Compound & Space group & Case & Functional & Remark & Result \\
\hline
the reaction Ru(acac)2(CO)2(g) + 2 SiH(CH3)3(g) → Ru(s) + 2 SiH3OC(CH3)(CHC(CH3)(O))(g) + 7/2 C2H4(g) + CO2(g) & - & acac: acetylacetonate & CCSD(T) with measured sublimation enthalpies & - & ΔH_rxn(298 K) 4.42 eV \\
(0001) surface of GaN with hydrogen coverage outside the reaction site and a single scandium atom in the nearest like top-layer position not bonded to that site & - & reaction NH2* + H* → NH3(g) (recombinative desorption) at two neighbouring top atoms (Ga-NH2 and Ga-H), fractional H surface coverage 0.75, slab supercell with 1.05 nm² surface area per side & r2SCAN+rVV10 & not checked against measurements; the surface rearranged as it relaxed & reaction energy including product desorption 3.05 eV; surface reaction energy excluding product desorption 2.00 eV; energy cost of desorbing the gaseous product from the surface 1.05 eV \\
a-InGaZnO (In:Ga:Zn = 3:1:1) & - & Ga atom (bonded to 5 O at 1.84 to 2.13 Å), pristine structure from quench run 1 & HSE06 on r2SCAN geometries & such values missed their lab check; a learned potential made the glass & ⁷¹Ga NMR quadrupolar coupling parameter C_Q -15.7 MHz \\
tantalum(III) nitride & #187 & B_i diffusion, in its stable configuration B displaces N and occupies its site, at the highest-energy transition state for 3D diffusion, B coordinated by 1 N and 2 Ta & r2SCAN meta-GGA & - & minimum B-N distance 1.50 Å; minimum B-Ta distance 1.92 Å; distance from B to the nearest ideal Ta lattice site 1.51 Å; B jump distance 1.65 Å \\
fluorinated α-Al2O3(0001) with 15.3 F/nm² & - & top Al atom (originally bonded to 3 O and 3 F) carrying 2 acnac (the surface has 2 F fewer; acnac = 4-iminopent-2-en-2-olate), A = 1.37 nm² per surface cell & r2SCAN+rVV10 & a state may be metastable; crowded by its periodic images & Al Bader charge 2.59 e; total ligand charge by Bader partitioning -1.61 e; Al atom outward displacement 2.77 Å; shortest Al-surface bond distance, d_min 1.78 Å; remaining back-bond count of the Al atom to the surface 1 \\
lithium metatantalate & #161 & LiNbO3 prototype, [10-10] compression, all other stresses zero & HSE06 on r2SCAN geometries & past the first instability in r2SCAN; on a coarse k-mesh that may miss the band edges & Eg at σ_max(r2SCAN) 3.99 eV \\
decomposition of adsorbed Al(acac)I2 to adsorbed AlI2 and an adsorbed acetylacetonate ligand on the Al/Co-terminated (110) surface of CoAl & - & acac: acetylacetonate & rev-vdW-DF2 & the program warned about an electronic state; the barrier may be far too high, as the path may not begin at the reactant's lowest pose & Al-O bond length in the transition state (breaking bond) 2.81 Å; transition-state imaginary-mode wavenumber with immobile slab atoms, sign dropped 24 cm⁻¹; net Bader charge on the adsorbate in the activated complex -1.30 e; ZPE correction to the forward barrier -0.09 eV \\
alpha-aluminum trifluoride & #167 & Zn interstitial (Zn_i), chemical potentials referenced to the elemental phases & r2SCAN with HSE06 band edges & a lower state may be missing; an unsure finite-size correction; not checked against measurements & formation energy (EF = Eg/2) 1.84 eV; favoured charge state with the Fermi energy at the middle of the band gap 2 e \\
reaction Rh(acac)3* → Rh(acac)2* + acac* on Si-terminated MnP-type RhSi(011) (axes b < a < c) precovered with 2.5 N(CH3)2 per nm² & - & 1.58 nm² cell, acac: acetylacetonate & rev-vdW-DF2 & a lower path may have been missed & Rh-O bond length in the transition state (breaking bond) 2.50 Å; transition-state imaginary-mode wavenumber with immobile slab atoms, sign dropped 108 cm⁻¹; net Bader charge on the adsorbate in the activated complex -1.46 e; ZPE correction to the forward barrier -0.10 eV \\
COOH adsorbed on Mo(111) & - & - & rev-vdW-DF2 & - & adsorbate net charge from Bader charge analysis -0.83 e; ΔΦ (after minus before adsorption) at one adsorbate per 1.2 nm² -0.17 eV; upper end of the adsorbate's harmonic vibrational spectrum 3475 cm⁻¹ \\
pristine (100) surface of TiN & - & reaction MoCl5 → MoCl4* + Cl* at a full inhibitor layer of pivalic acid (bound by tBuCOOH → C5H9O2* + ½ H2; 3.9 per nm²), less one molecule per cell,, slab cell with a surface area of 1.78 nm² & optB88-vdW//r2SCAN+rVV10 & not checked against measurements; the adsorbed precursor is ionized, so this holds only at about one per cell & transition-state energy relative to the adsorbed state 0.59 eV \\
Ni vacancy at the Si-terminated NiSi(101) surface (MnP structure) & - & topmost atoms moved to the most favorable positions found, as-cut periodicity retained & r2SCAN meta-GGA & this method missed its lab check on pure metals' adatoms; a lower path may exist; may depend on the cell's size; this form of the face wouldn't be stable in equilibrium & migration energy Em for motion along [010] 1.89 eV; migration barrier perpendicular to [010] 2.42 eV \\